Computed values

| compound | space group | functional | remark | spin contribution to the Fe magnetic moment [μ_B] | experiment |
|---|---|---|---|---|---|
| CuFeSe2 | P-42m | HSE06+D3 | D3 may have made this false | 3.57 | - |
| chalcopyrite CuFeS2 | - | DFT (r2SCAN) | - | 3.36 | ordered moment 3.9 μB (chalcopyrite, for Fe) |